First-principles data

We ran M08-SO on rhombohedral SnTiO3 (R-3c, rhombohedral) and found that its strong optical absorption onset E_onset at 10 μm⁻¹ is 6.003 eV, its optical reflectivity at a wavelength of 589 nm is 16.53 %, its n(589 nm) is 2.370, its extinction coefficient κ (λ = 589 nm) is 0.000, its n(193 nm) is 3.588 and its extinction coefficient κ (λ = 193 nm) is 0.667.

We ran hybrid DFT (HSE06) on monoclinic potassium cyanide (Cc, monoclinic) (at a pressure of 1 GPa) and found that its strong optical absorption onset E_onset at 10 μm⁻¹ is 7.656 eV, its optical reflectivity at a wavelength of 589 nm is 4.315 %, its n(589 nm) is 1.524, its extinction coefficient κ (λ = 589 nm) is 0.000, its n(193 nm) is 1.720 and its extinction coefficient κ (λ = 193 nm) is 0.000. Measurements on KCN (Fm-3m) at ambient pressure find a refractive index of 1.41 (single crystal, at 589 nm, 298 K).

When SrO (P63/mmc) is calculated with DFT (PBEsol), the strong optical absorption onset E_onset at 10 μm⁻¹ is 3.690 eV, the optical reflectivity at a wavelength of 589 nm is 13.03 %, the n(589 nm) is 2.130, the extinction coefficient κ (λ = 589 nm) is 0.000, the n(193 nm) is 1.954 and the extinction coefficient κ (λ = 193 nm) is 0.544. In the lab, SrO (Fm-3m) shows a refractive index of 1.87 (average index).

When rhombohedral Ag2MnSO6 (R3, rhombohedral) is calculated with hybrid DFT (HSE06), the strong optical absorption onset E_onset at 10 μm⁻¹ is 3.462 eV, the optical reflectivity at a wavelength of 589 nm is 16.61 %, the n(589 nm) is 2.376, the extinction coefficient κ (λ = 589 nm) is 0.000, the n(193 nm) is 1.918 and the extinction coefficient κ (λ = 193 nm) is 1.122.

When monoclinic In3AsS3 (Cm, monoclinic) is calculated with DFT (r2SCAN), the strong optical absorption onset E_onset at 10 μm⁻¹ is 2.575 eV, the optical reflectivity at a wavelength of 589 nm is 23.69 %, the n(589 nm) is 2.869, the extinction coefficient κ (λ = 589 nm) is 0.261, the n(193 nm) is 1.827 and the extinction coefficient κ (λ = 193 nm) is 1.965.

When SrGe3Te4 (Pm) is calculated with evGW0@r2SCAN, the strong optical absorption onset E_onset at 10 μm⁻¹ is 1.295 eV, the optical reflectivity at a wavelength of 589 nm is 48.31 %, the n(589 nm) is 4.371, the extinction coefficient κ (λ = 589 nm) is 2.231, the n(193 nm) is 1.196 and the extinction coefficient κ (λ = 193 nm) is 2.035.

We ran PBE0 on orthorhombic ordered Mg0.5Zn0.5GaAlO4 (Imm2, orthorhombic) (-0.5% equibiaxial strain in (001)) and found that its strong optical absorption onset E_onset at 10 μm⁻¹ is 6.909 eV, its optical reflectivity at a wavelength of 589 nm is 6.961 %, its n(589 nm) is 1.717, its extinction coefficient κ (λ = 589 nm) is 0.000, its n(193 nm) is 1.993 and its extinction coefficient κ (λ = 193 nm) is 0.082.

We ran DFT (r2SCAN) on orthorhombic AlBiTe (Pnma, orthorhombic) and found that its strong optical absorption onset E_onset at 10 μm⁻¹ is 1.991 eV, its optical reflectivity at a wavelength of 589 nm is 39.44 %, its n(589 nm) is 4.276, its extinction coefficient κ (λ = 589 nm) is 0.640, its n(193 nm) is 1.098 and its extinction coefficient κ (λ = 193 nm) is 2.147.

We ran hybrid DFT (HSE06) on monoclinic SrW2Se6 (C2/m, monoclinic) and found that its strong optical absorption onset E_onset at 10 μm⁻¹ is 1.276 eV, its optical reflectivity at a wavelength of 589 nm is 32.24 %, its n(589 nm) is 3.100, its extinction coefficient κ (λ = 589 nm) is 1.221, its n(193 nm) is 1.758 and its extinction coefficient κ (λ = 193 nm) is 1.862.

When NiAs-type barium monoxide is calculated with DD-r2SCANH, the strong optical absorption onset E_onset at 10 μm⁻¹ is 5.619 eV, the optical reflectivity at a wavelength of 589 nm is 10.65 %, the n(589 nm) is 1.969, the extinction coefficient κ (λ = 589 nm) is 0.000, the n(193 nm) is 2.592 and the extinction coefficient κ (λ = 193 nm) is 0.339. Measurements on BaO (Fm-3m) find a refractive index of 1.98 (at 589 nm, made by fusion).

When trigonal HfS2O6 (P-3m1, trigonal) is calculated with rev-vdW-DF2, the strong optical absorption onset E_onset at 10 μm⁻¹ is 4.965 eV, the optical reflectivity at a wavelength of 589 nm is 10.49 %, the n(589 nm) is 1.958, the extinction coefficient κ (λ = 589 nm) is 0.000, the n(193 nm) is 1.904 and the extinction coefficient κ (λ = 193 nm) is 1.119.

When orthorhombic LuCuO3 (Pbcm, orthorhombic) is calculated with r2SCANh, the strong optical absorption onset E_onset at 10 μm⁻¹ is 2.409 eV, the optical reflectivity at a wavelength of 589 nm is 27.27 %, the n(589 nm) is 3.186, the extinction coefficient κ (λ = 589 nm) is 0.004, the n(193 nm) is 1.771 and the extinction coefficient κ (λ = 193 nm) is 0.434.

When orthorhombic oxygen (Cmcm, orthorhombic) is calculated with r2SCAN+rVV10, the strong optical absorption onset E_onset at 10 μm⁻¹ is 1.354 eV, the optical reflectivity at a wavelength of 589 nm is 45.01 %, the n(589 nm) is 3.861, the extinction coefficient κ (λ = 589 nm) is 2.112, the n(193 nm) is 3.416 and the extinction coefficient κ (λ = 193 nm) is 0.755. Experimentally, O2 (solid) has a refractive index of 1.25 (4 K).

When SiSSe (P21/c) (-1% uniaxial strain along [001]) is calculated with r2SCAN+D3(BJ), the strong optical absorption onset E_onset at 10 μm⁻¹ is 3.810 eV, the optical reflectivity at a wavelength of 589 nm is 17.94 %, the n(589 nm) is 2.470, the extinction coefficient κ (λ = 589 nm) is 0.000, the n(193 nm) is 2.500 and the extinction coefficient κ (λ = 193 nm) is 1.604.

We ran DFT (PBEsol) on BaSrTl2I6 (R3) (+4.5% uniaxial strain along [0001], other dimensions held) and found that its strong optical absorption onset E_onset at 10 μm⁻¹ is 3.636 eV, its optical reflectivity at a wavelength of 589 nm is 14.81 %, its n(589 nm) is 2.251, its extinction coefficient κ (λ = 589 nm) is 0.000, its n(193 nm) is 1.371 and its extinction coefficient κ (λ = 193 nm) is 1.335.

When rhombohedral Co2CrGaO6 (R3, rhombohedral) (+0.8% equibiaxial strain in (0001)) is calculated with DFT (PBEsol), the strong optical absorption onset E_onset at 10 μm⁻¹ is 0.686 eV, the optical reflectivity at a wavelength of 589 nm is 40.38 %, the n(589 nm) is 2.081, the extinction coefficient κ (λ = 589 nm) is 2.114, the n(193 nm) is 1.807 and the extinction coefficient κ (λ = 193 nm) is 1.462.

When rhombohedral Ca2BiSbO6 (R-3, rhombohedral) is calculated with MS2, the strong optical absorption onset E_onset at 10 μm⁻¹ is 3.257 eV, the optical reflectivity at a wavelength of 589 nm is 15.99 %, the n(589 nm) is 2.333, the extinction coefficient κ (λ = 589 nm) is 0.000, the n(193 nm) is 1.853 and the extinction coefficient κ (λ = 193 nm) is 1.075.

We ran DD-RSH-CAM on monoclinic Ge2PN3 (P21, monoclinic) and found that its strong optical absorption onset E_onset at 10 μm⁻¹ is 2.739 eV, its optical reflectivity at a wavelength of 589 nm is 27.54 %, its n(589 nm) is 3.208, its extinction coefficient κ (λ = 589 nm) is 0.000, its n(193 nm) is 2.462 and its extinction coefficient κ (λ = 193 nm) is 1.753.

When CdZnTe2 (P-4m2) (+3% uniaxial strain along [110], other dimensions held) is calculated with DFT (PBEsol), the strong optical absorption onset E_onset at 10 μm⁻¹ is 2.095 eV, the optical reflectivity at a wavelength of 589 nm is 33.94 %, the n(589 nm) is 3.725, the extinction coefficient κ (λ = 589 nm) is 0.479, the n(193 nm) is 1.157 and the extinction coefficient κ (λ = 193 nm) is 2.216.

When monoclinic BaSrLaNbO6 (Cm, monoclinic) is calculated with GW (G₀W₀@r2SCAN), the strong optical absorption onset E_onset at 10 μm⁻¹ is 5.442 eV, the optical reflectivity at a wavelength of 589 nm is 12.10 %, the n(589 nm) is 2.066, the extinction coefficient κ (λ = 589 nm) is 0.000, the n(193 nm) is 2.298 and the extinction coefficient κ (λ = 193 nm) is 1.385.

We ran evGW@r2SCAN on rhombohedral Cd2BiSbO6 (R-3, rhombohedral) (in the unit cell of Zn2BiSbO6) and found that its strong optical absorption onset E_onset at 10 μm⁻¹ is 4.673 eV, its optical reflectivity at a wavelength of 589 nm is 12.32 %, its n(589 nm) is 2.082, its extinction coefficient κ (λ = 589 nm) is 0.000, its n(193 nm) is 2.471 and its extinction coefficient κ (λ = 193 nm) is 0.570.

We ran evGW0@r2SCAN on tetragonal Hg2GeTe4 (I-42m, tetragonal) and found that its strong optical absorption onset E_onset at 10 μm⁻¹ is 1.987 eV, its optical reflectivity at a wavelength of 589 nm is 38.07 %, its n(589 nm) is 4.080, its extinction coefficient κ (λ = 589 nm) is 0.741, its n(193 nm) is 1.680 and its extinction coefficient κ (λ = 193 nm) is 1.802.

We ran DD-PBE0 on tetragonal Hf2ZrSnO8 (P-42m, tetragonal) and found that its strong optical absorption onset E_onset at 10 μm⁻¹ is 6.148 eV, its optical reflectivity at a wavelength of 589 nm is 12.49 %, its n(589 nm) is 2.093, its extinction coefficient κ (λ = 589 nm) is 0.000, its n(193 nm) is 2.757 and its extinction coefficient κ (λ = 193 nm) is 0.333.

We ran GW (G₀W₀@HSE06) on monoclinic ScGaCl6 (C2, monoclinic) and found that its strong optical absorption onset E_onset at 10 μm⁻¹ is 6.718 eV, its optical reflectivity at a wavelength of 589 nm is 7.704 %, its n(589 nm) is 1.768, its extinction coefficient κ (λ = 589 nm) is 0.000, its n(193 nm) is 2.178 and its extinction coefficient κ (λ = 193 nm) is 0.001.